ωB97X-D3(BJ) gives the transition state for the oxidative addition reaction Mo(C6H6)(CO)2 + CH3OH → MoH(C6H6)(CH3O)(CO)2 in the gas phase (singlet PES) a length of the breaking O–H bond of 1.54 Å, a MBO of the breaking O–H bond of 0.19, a forming Mo–O bond length of 2.15 Å, a MBO of the forming Mo–O bond of 0.55, a forming Mo–H bond length of 1.69 Å and a MBO of the forming Mo–H bond of 0.56.
HSE06 predicts that a Ga dangling bond back-bonded to three N atoms near the interface of SiO2 on the polar faces of Al0.25Ga0.75N (0.6 Å into the Al0.25Ga0.75N from interface 1, the metal face, (0001), of Al0.25Ga0.75N against SiO2, total charge 0, reaction: Ga-F + H2O → Ga-OH + HF) (remark: one path at one site in one model; the climb out of an intermediate well exceeds this barrier; more than one step, with one saddle converged; not checked against measurements) has a barrier height for the reverse reaction of 0.07 eV.
HSE06 predicts that phosphorus on the indium site near the Al2O3/InP(001) interface (In-terminated InP) (InP side of interface 1 (upper cation-terminated (001) face, against Al2O3), 0.4 Å deep, coordinated by 3 O + 2 P) (remark: one site in one model; this method missed its lab check) has a P-31 Fermi-contact coupling constant of the atom with the highest spin density, charge state +1 of 1803.2 MHz.
r2SCAN predicts that interstitial B near the interface of HfO2/SiO2 on Si(001) (model 2) (0.0 Å into the amorphous SiO2 from interface 3, the second interface of SiO2 with HfO2, bonded to 2 O at charge +3, bonded to 2 Hf + 1 O at charge -1) (remark: one site in one model; one charge is only metastable; a lower electronic state wasn't relaxed; includes a wider rearrangement of the stack; the defect moves or rebonds away from this site; not converged with the cell's size; its depth differs with its charge; the same calculation in HSE06 missed its lab check) has a (+1/-1) charge transition level above the Si VBM of 2.19 eV.
PBE0-D3(BJ)/SMD//B3LYP-D4 with no outer waters and a literature proton hydration energy gives the dissociation of [Bi(CH3N5)(OH)(H2O)5]²⁺ into [Bi(CH3N5)(OH)2(H2O)3]⁺, H2O and H⁺ in water (ligand, in any protonation state: 5-aminotetrazolate) (remark: the same calculation in ωB97M-V/SMD missed its lab check; the method's mean absolute error on like measurements is 4.1 log units) a negative base-10 logarithm of the acid dissociation constant at 25 °C of 1.6.
r2SCAN molecular dynamics predicts that a primary knock-on tungsten atom in tungsten diselenide (2H polytype, 6-fold Se-coordinated, 150-atom supercell at 0 K, r2SCAN+rVV10 lattice constants, recoil along [-1 0.5 0.5 0.29], 24° from the nearest bond direction, impact parameter 1.0 Å to the Se atom 2.3 Å ahead, single trajectory at a 35.7 eV recoil) has a time to peak potential energy of 195.3 fs, a displacement of the primary knock-on atom from its lattice site at maximum potential energy of 4.43 Å, a minimum Se–Se pair separation r_min attained in the simulation box of 1.93 Å, a shortest Se-W interatomic distance in the supercell during the trajectory of 1.81 Å and a minimum W–W pair separation r_min attained in the simulation box of 2.14 Å.
r2SCAN gives an O atom (bonded to 1 In, 1 Ga and 2 Zn; 2.75 Å from the defect) at an O vacancy holding one H (charge -1; as H on metal; the missing O was bonded to 1 In, 2 Ga and 1 Zn; nearest metals Ga at 1.8 Å, In at 1.9 Å, Ga at 2.3 Å, Zn at 2.3 Å and Ga at 3.5 Å) in amorphous multicomponent oxide with In, Ga and Zn cations in a mole ratio of 3:2:1 (remark: such values missed their lab check; a learned potential made the glass; metals trap two of the electrons, and in HSE06 such forms are almost never as stable as charge +1) a ¹⁷O quadrupolar coupling constant C_Q of 2.62 MHz and an electric field gradient asymmetry parameter of 0.77.
ωB97X-D3(BJ) gives the reactant complex of the gas-phase ligand exchange RuCl2(CO)3 + Zn(C2H5)2 → Ru(C2H5)Cl(CO)3 + Zn(C2H5)Cl (singlet) a length of the Ru–Cl bond that is cleaved in the reaction of 2.37 Å, a Mayer bond order for the ruthenium–chlorine bond that undergoes cleavage in the reaction of 0.79, a length of the Zn–C bond that is cleaved in the reaction of 1.99 Å, a Mayer bond order for the zinc–carbon bond that undergoes cleavage in the reaction of 0.89, a separation of the ruthenium and carbon atoms between which the reaction forms a bond of 3.46 Å and a Ru–C Mayer BO (bond made in the reaction) of 0.00.
HSE06-D3(BJ)//r2SCAN+rVV10 with a ωB97M-V cluster correction predicts that the etch step (*O)TiF3 + HF(g) + H2O(g) → *OH + H2O(g) + TiF4(g) (HF breaking the last Ti-O back bond, with H2O as the proton's relay; once the site has reacted with 2 HF; Ti in place of the reacting Si atom; the site also has a dative bond to *OH) on (101) surface of α-cristobalite SiO2 with a single-silanol density of 4.9 nm⁻² (1.63 nm² surface cell) (remark: r2SCAN+rVV10 missed its lab check on barriers; a higher saddle may lie on the way; the saddle covers only a later part of the step) has an Ea (from the adsorbed state) of 0.74 eV and a transition state energy ETS referenced to the free reactants of -0.58 eV.
RPBE on r2SCAN geometries predicts that a Na_Al center in purple gold in Fm-3m (remark: not checked against measurements) has a Na impurity formation energy, referenced to bulk Na and bulk Al of 1.13 eV.
PBEsol on HSE06 geometries gives a Si-on-C antisite defect neighboring vanadium on the Si site in 4H-silicon carbide in P63mc (4H polytype, charge -1, spin 1, on the quasi-cubic site of C and the quasi-cubic site of Si, about C3v symmetry, nucleus: Si with 3 C at 1.88 to 1.89 Å and 1 Si at 2.17 Å, 3.78 Å from the atom with the most spin, mean of 3 alike) a net spin within the atom's Voronoi cell of 0.012 electrons.
r2SCAN predicts that the 12 O atoms (those within 4 Å of the defect) at interstitial H (charge -1; as H on metal; nearest metals Zn at 1.7 Å, Ga at 1.7 Å, Zn at 2.6 Å, Ga at 3.2 Å and In at 3.3 Å) in amorphous multicomponent oxide with In, Ga and Zn cations in a mole ratio of 1:1:2 (remark: not checked against measurements; a learned potential made the glass; usually not the lowest form at this charge; includes a lasting rearrangement of the glass; without the cell's charged background, about 0.2 eV higher per unit of positive charge) has a mean initial-state ΔEB(O 1s) relative to the same atoms with no defect of -0.12 eV.
RPBE//rev-vdW-DF2 gives NH2 on the Ru(0001) surface at a hexafluoroacetylacetonate precoverage of 1.3 nm⁻² (1.59 nm² cell, hfac: hexafluoroacetylacetonate) (remark: the same calculation in rev-vdW-DF2 missed its lab check on clean surfaces; the clean surface's cell may differ in width) a ΔΔE_ads vs. clean surface (positive = weaker binding) of 0.05 eV.
r2SCAN gives Si diffusion along the Σ11 symmetric tilt grain boundary of fcc Rh with boundary plane (113) and tilt axis [1-10] (remark: this method missed its lab check) a segregation energy from the energetically most favorable site in bulk rhodium (negative if exothermic) of -0.29 eV.
rev-vdW-DF2 predicts that the reaction Zr(cyclo[CCHCHCHCH])(N(CH3)2)3* → Zr(N(CH3)2)3* + cyclo[CCHCHCHCH]* on Al-terminated D023-ZrAl3(110) has a breaking Zr-C bond distance at the TS of 3.38 Å, a ν_imag of the transition state (magnitude, slab frozen) of 68 cm^-1, a net charge on the adsorbate at the saddle point (Bader partitioning) of -1.83 e and a zero-point vibrational energy correction to the forward reaction barrier of -0.01 eV.
LDA on r2SCAN+rVV10 geometries predicts that a freestanding rutile-type GeO2 (P42/mnm) nanosheet with (101) faces and a thickness of 6 cation layers (2 by 1 cell, each surface having taken up 6 H2O for every 46 Å²) (remark: not checked against measurements) has a ΔE vs. bulk rutile (P42/mnm) + free H2O at 0 K of -392.3 meV per cation.
G0W0@ωB97X-D3(BJ)//ωB97X-D3(BJ) predicts that gaseous AlMe2(SH) (name: dimethyl(sulfanyl)aluminium) has a binding energy of occupied level 1, counted from the highest, with levels of like energy grouped of 9.9 eV.
HSE06 on r2SCAN geometries gives an In atom (with a share of the trapped electrons; neighbours O at 2.11, 2.21, 2.23, 2.37 and 2.38 Å; nearest metal In at 2.80 Å; 4.42 Å from the defect) at an O vacancy holding one H (charge -1; as H on metal; the missing O was bonded to 3 In and 1 Ga; nearest metals Ga at 2.0 Å, In at 2.3 Å, In at 2.3 Å, In at 2.4 Å and Ga at 2.8 Å) in amorphous multicomponent oxide with In, Ga and Zn cations in a mole ratio of 2:3:1 (remark: such values missed their lab check, which had only other elements; a learned potential made the glass; it may ionize in a larger cell; metals trap two of the electrons, and in HSE06 such forms are almost never as stable as charge +1; includes a lasting rearrangement of the glass) an indium-115 quadrupolar coupling C_Q of -348 MHz and an electric field gradient asymmetry parameter of 0.28.
HSE06-D3(BJ)//r2SCAN+rVV10 predicts that the etch step COF2(g) → COF (on 1 Ge and 1 Si) + F (on 1 Si) (COF2 breaking its C-F bond) on Si0.5Ge0.5(100) p(2×2), clean, with buckled (asymmetric) dimers (1.22 nm² surface cell) (remark: its k-points omit Γ, so the gap may be too wide; one random arrangement of the alloy) has a calculated gap between the highest occupied and lowest unoccupied levels of the thin slab before reaction, including surface states of 0.92 eV, a HOMO level of the slab before the etch step (E_vac = 0) of -5.42 eV, a LUMO level of the slab before the etch step (E_vac = 0) of -4.51 eV and a calculated bandgap of the thin slab with surface states in the adsorbed-product configuration of 1.12 eV.
DD-PBE0 on HSE06 geometries predicts that a Ni_Al center in aluminum nitride (charge -2, spin 1/2, about Cs symmetry, nucleus: Ni with 4 N at 2.06 to 2.18 Å, part of the defect and with the most spin) (remark: not checked against measurements) has a nuclear quadrupole coupling constant e²qQ/h of ⁶¹Ni of 85.1 MHz.
harmonic transition-state theory on optB88-vdW//rev-vdW-DF2 predicts that the reaction MoH2Cp2* + H* → MoH2(Cp)* + CpH* on Si-terminated tetragonal MoSi2(112) precovered with 7.3 H per nm² (surface cell area 1.65 nm²) (remark: the same calculation in rev-vdW-DF2 missed its lab check on clean surfaces' barriers; the surface itself rearranges; the path may rise further; only an estimate, as no saddle converged; may be too fast, as any rise to the separated fragments isn't counted) has a log10 of the forward rate coefficient in s⁻¹ per surface site at 200 °C, for unit coverages of the reactants of -4.9, a log10 of the forward rate coefficient in s⁻¹ per surface site at 300 °C, for unit coverages of the reactants of -1.8 and a log10 of the forward rate coefficient in s⁻¹ per surface site at 400 °C, for unit coverages of the reactants of 0.3.
PBE0-D3(BJ)/SMD//B3LYP-D4 predicts that the wet-etch reaction in which aqueous F⁻ breaks the Si-Si bond of silicon modeled as a SiF3-SiH2SiH3 cluster (3 additional explicit H₂O, etchant at 1 mol L⁻¹, associative reaction path) (remark: this method missed its lab check) has a relative Gibbs energy of the post-reaction complex (25 °C, separated reactants as zero) of -106.8 kJ/mol.
HSE06 ΔSCF on r2SCAN+rVV10 geometries predicts that a surface Hf atom (bonded to 6 O, and to N of the adsorbate; 1.1 Å below the adsorbate-free surface's top heavy atom) beside intact adsorbed HNMe2 on bare m-HfO2(-111) surface (at a coverage of 0.76/nm²) (remark: its lab check passed, but had no case like this; less sure for a transition metal in a compound) has a Hf 4f7/2 BE shift from the substrate signal of 0.20 eV.
BEEF-vdW + harmonic transition-state theory on rescaled rev-vdW-DF2 geometries and vibrations predicts that outdiffusion of atomic nitrogen at the silicon/titanium-terminated TiSi(210) surface (axes b < c < a, the most weakly bound atom of an adsorbed layer of 10.3 N atoms/nm² (10 per cell), with the others left on the surface, from its most stable site 2.15 to 4.3 Å deep to that up to 2.15 Å deep) (remark: not checked against measurements; the layer reconstructs the surface, and other reconstructions may be lower) has a log10 of the rate coefficient in 1/s at 200 °C of 0.4, a log10 of the rate coefficient in 1/s at 300 °C of 2.6 and a log10 of the rate coefficient in 1/s at 400 °C of 4.1.
r2SCAN ΔSCF on r2SCAN+rVV10 geometries gives a surface O atom (bonded to 2 Ga, and to Ga of the adsorbate; 0.1 Å below the adsorbate-free surface's top heavy atom) beside reacted GaEt3 (split into C4H10Ga (on O) and C2H5 (on Ga)) on pristine β-Ga2O3(010) (at a coverage of 0.73/nm²) (remark: its lab check passed, but had no case like this; the surface is metastable, as it has a lower form; other products may be lower) an O 1s binding energy (referenced to the vacuum level of the adsorbate-free surface, calibrated to one measured line) of 536.34 eV, an O 1s BE shift from the substrate signal of 0.00 eV, an initial-state contribution to the O 1s core-level shift relative to the substrate peak of 0.07 eV and a final-state relaxation term in BE(O 1s) − BE(substrate O 1s) of -0.07 eV.
r2SCAN gives Cr migration by the interstitial mechanism in HfC in Fm-3m a Bader charge on Cr at the saddle point of 0.75 e, a local magnetic moment on Cr in the transition state of 0 μB, a relaxation volume ΔV_rel at the transition state of 19.5 Å^3, a d_min(Cr-C) at the TS of 1.83 Å and a d_min(Cr-Hf) at the TS of 2.10 Å.
harmonic transition-state theory on r2SCAN+rVV10//rev-vdW-DF2 predicts that AlCp(N(CH3)2)2(ad) → Al(N(CH3)2)2(ad) + Cp(ad) on RuAl(110) (Al/Ru-terminated) (remark: the same calculation in rev-vdW-DF2 missed its lab check on barriers; an adsorbate's ring lies on the surface, and has nearly left its metal; the slab's lower magnetic state isn't used) has a log10 of the forward rate coefficient in s⁻¹ at 200 °C of 6.8, a log10 of the forward rate coefficient in s⁻¹ at 300 °C of 8.1 and a log10 of the forward rate coefficient in s⁻¹ at 400 °C of 9.1.
ωB97X-D3(BJ) predicts that the vapor-phase conversion of ZrCl4 to Zr(N(CH3)2)Cl3 by protonolysis with HN(CH3)2 (byproduct HCl) has a r(Zr–Cl) of the reacting bond in the first reactant of 2.31 Å, a Mayer bond order of the first reactant's reacting zirconium–chlorine bond of 1.12, a Hirshfeld charge of Zr in the first reactant of 0.63 e, a length of the hydrogen–nitrogen bond that reacts in the second reactant of 1.01 Å and a Mayer bond order of the reacting H-N bond in the second reactant of 0.98.
LAK ΔSCF on r2SCAN geometries gives an O atom (neighbours Ga at 1.85 Å (which has 4 O), In at 2.10 Å (5 O), In at 2.30 Å (5 O); 2.93 Å from the defect) at an O vacancy holding one H (charge -1; as H on metal; the missing O was bonded to 2 In and 2 Ga; nearest metals In at 1.9 Å, Ga at 2.1 Å, In at 2.2 Å, Ga at 2.3 Å and Ga at 3.4 Å) in indium gallium oxide (amorphous, 2 In per 1 Ga) (remark: not checked against measurements; a learned potential made the glass; it may ionize in a larger cell; metals trap two of the electrons, and in HSE06 such forms are almost never as stable as charge +1; includes a lasting rearrangement of the glass; without the cell's charged background, about 0.2 eV higher per unit of positive charge) a XPS chemical shift ΔEb of the O 1s level relative to its mean in the defect-free film of -0.57 eV.
rev-vdW-DF2 gives an ordered monolayer of the amine C4H11N (R-NH2 → RNH2*, R = butyl) on clean h-La2O3(0001) surface (areal density 2.99 nm⁻², 2-molecule supercell) (remark: this kind of calculation missed its lab check) a monolayer height, measured from the uncoated surface's highest atom to the molecules' highest atom with H omitted of 4.0 Å.
HSE06 gives an As vacancy near the interface of HfO2 on Ga-terminated GaAs(001) (4.7 Å into the GaAs from interface 1, the upper cation-terminated (001) face of GaAs against HfO2, at a site bonded to 4 Ga) (remark: one site in one model) an integrated spin density in charge state +1 of 0.00 μB and a minimum gallium–gallium separation across the vacancy in the +1 charge state of 2.88 Å.
RPBE//rev-vdW-DF2 predicts that the surface reaction N2H4(ads) → NH2NH(ads) + H(ads) on Ir(211) precovered with 1.6 ethylcyclopentadienyl groups per nm² (surface cell area 1.82 nm²) (remark: not checked against measurements) has a reaction energy at infinite separation of the adsorbed species of -0.70 eV.